First-principles data

Crystal; Space group; Method; 1/α at 30.4 nm (TDDFT) [nm]; 1/α at 58.4 nm (TDDFT) [nm]; TD-DFT reflectivity R at λ = 30.4 nm [%]; TD-DFT reflectivity R at λ = 58.4 nm [%]
Nb₈Li₇O₂₄; P1; r2SCAN meta-GGA; 12.2; 8.6; 1.2; 7.4